DFT results

[r2SCAN+rVV10] CoY3C4 (C2/m), on the lattice of Ca3CoC4: calculated band gap = 0.00 eV